Calculated properties

When an O atom (bonded to 2 In and 1 Ga at 1.93 to 2.10 Å) in amorphous indium-gallium oxide (3:1 In:Ga) (no defects, quench #2) is calculated with LAK on r²SCAN geometries (remark: such values missed their lab check; a learned potential made the glass), the oxygen-17 quadrupolar coupling C_Q is 2.52 MHz. When the gas-phase reaction TiCp(NMe2)3 + SiH4 → TiCpH(NMe2)2 + SiH3(NMe2) is calculated with ωB97M-V//PBE0-D3(BJ) (remark: not checked against measurements), the reaction enthalpy at 298 K is 25.3 kJ mol⁻¹, the ΔrG (298 K, 1 bar) is 15 kJ mol⁻¹, the ΔrG (500 K, 1 bar) is 6 kJ mol⁻¹ and the ΔrG (700 K, 1 bar) is -2 kJ mol⁻¹. We ran PBEsol + Boltzmann transport on D022 NbPd₃ (remark: the same calculation in r2SCAN missed its lab check) and found that its electrical resistivity due to phonon scattering at 673 K, current along a is 25.1 μΩ cm, its ρph along the c axis at 673 K is 42.4 μΩ cm and its direction-averaged phonon-limited resistivity at 673 K is 29.0 μΩ cm. We ran optB88-vdW//r²SCAN+rVV10 on the reaction InCp → C5H4In* + H* (by C-H scission; InCp = (cyclopentadienyl)indium) on clean (110) surface of molybdenum (cell footprint 1.12 nm²) (remark: r2SCAN+rVV10 missed its lab check on barriers; a higher saddle may lie on the way) and found that its TS energy relative to separated reactants is -1.82 eV. We ran r²SCAN+rVV10//rev-vdW-DF2 on the reaction CH3CHCH* → CH2CHCH* + H* on Al/Rh-terminated RhAl(110) (remark: the same calculation in rev-vdW-DF2 missed its lab check) and found that its activation energy from the adsorbed reactant is 1.03 eV. We ran DD-r²SCAN on the Os_{Si} defect in β-silicon nitride [No. 176] (spin magnetic moments of 1 and 0 μB in charge states +1 and 0, respectively) and found that its charge-state transition level (0/+1) referenced to the VBM is 2.02 eV and its donor ionization energy (0/+1) is 4.93 eV. We ran binary-encounter-Bethe (BEB) theory on Hartree-Fock orbitals with an ωB97M-V threshold on gaseous GeMeF3 (name: trifluoro(methyl)germane) (remark: not checked against measurements) and found that its electron-impact ionization rate constant (Maxwellian EEDF, Te = 2 eV) is 2.1e-17 m³/s, its electron-impact ionization rate constant (Maxwellian EEDF, Te = 3 eV) is 3.4e-16 m³/s, its electron-impact ionization rate constant (Maxwellian EEDF, Te = 5 eV) is 4e-15 m³/s and its electron-impact ionization rate constant (Maxwellian EEDF, Te = 10 eV) is 3.3e-14 m³/s. When erbium replacing indium in indium(III) phosphide (InP) (μi = μi(pure element) for every species) is calculated with r²SCAN+rVV10 with HSE06 band edges (remark: the guest's 4f shell is frozen; not checked against measurements), the defect formation energy at mid-gap is -1.33 eV and the defect charge state q (EF at midgap) is 0.00 e. When the reaction O-H* + HfCpCl3 → O-HfCl3* + CpH (HfCpCl3 = trichloro(cyclopentadienyl)hafnium) on amorphous WO3 with 4.1 OH per nm² (a model of tungsten's native oxide) (1.46 nm² cell, gas at 10 Pa) is calculated with transition-state theory on r²SCAN+rVV10 (remark: this method missed its lab check on sticking probabilities; one patch of a glass that a learned potential made; with estimated vibrations), the log10 of the prefactor of the reaction from the adsorbed state in s⁻¹ at 250 °C is 11.9 and the base-10 logarithm of the unimolecular rate constant from the adsorbed state in s⁻¹ at 250 °C is 4.6. We ran HISS + transition-state theory with r²SCAN prefactors on an O vacancy holding one H in amorphous In-Ga-Zn oxide (In:Ga:Zn = 2:1:1) (mean over sites) (remark: a learned potential made the glass; not checked against measurements) and found that its log10(k/s⁻¹) for the lowest-barrier M–H → hydroxyl conversion at 100 °C, q = +1 is -5.7, its log10(k/s⁻¹) for the lowest-barrier M–H → hydroxyl conversion at 250 °C, q = +1 is -0.4 and its log10(k/s⁻¹) for the lowest-barrier M–H → hydroxyl conversion at 400 °C, q = +1 is 2.7. When the gas-phase ion-pair formation e⁻ + MoO2(Me-amd)2 → MoO2(Me-amd)⁺ + Me-amd⁻ + e⁻ (Me-amd: N,N'-dimethylacetamidinato) is calculated with PBE0-D3(BJ)//ωB97X-D3(BJ) (remark: not checked against measurements), the 0 K thermochemical limit for the reaction is 8.41 eV. We ran PW6B95-D3(BJ)//ωB97X-D3(BJ) on the reactant complex of the gas-phase abstraction Al(CH3CH(CH3)O)(CH3)2 + OH → Al(CH3CH(CH2)O)(CH3)2 + H2O (in the doublet electronic state) (remark: not checked against measurements) and found that its H_rel (298 K, separated reactants as zero) is -218.4 kJ mol⁻¹.